{"compound": "fluorinated bixbyite In2O3(111) with 3.4 bridging F per nm²", "system": "recoil ejection of InF from the surface, kick along the outward normal to the group InF as a whole with ligands that it shared with its neighbours, which has 3 In-O, 2 In-F and 2 F-In bonds to the surface and whose In lies 1.50 Å below the highest atom, 1.78 nm² cell at 0 K", "method": "r²SCAN molecular dynamics", "remark": "not checked against measurements", "outward E_kin of InF3 after escape (estimate for 12.94 eV recoil) [eV]": 0.09, "outward E_kin of InF3 after escape (estimate for 14.28 eV recoil) [eV]": 2.22}